Calculated properties

DFT-r2SCAN gives Mg2Pd4Ga3 (C2/m) an interband ε2 (3 eV) of 6.7 and an interband ε2 (5 eV) of 6.9.
DFT-r2SCAN predicts that Mg$_{2}$Au$_{3}$Ga$_{2}$ (C2/m, monoclinic) has an energy of formation of -0.36 eV/atom.